- cubic Mn7O8 (Fm-3m, No. 225): DFT-r2SCAN formation energy from the elements -1.93 eV atom⁻¹
- double perovskite Ba2MgTeO6: DFT-HSE06 calculated direct gap Eg^dir 3.94 eV
- monoclinic BNI (P21/c, No. 14): rev-vdW-DF2 formation energy from the elements -0.89 eV atom⁻¹
- tetragonal Tl2BeSe4 (I-42m, No. 121): DFT-HSE06 calculated direct gap Eg^dir 0.97 eV